Calculated properties

- Sr2AuCoSi2 (P-4m2): PBEsol (remark: not the ground state) enthalpy of formation -0.40 eV atom⁻¹
- ZrPt2Ni (P4/mmm): LDA atomic volume 14.7 Å³/atom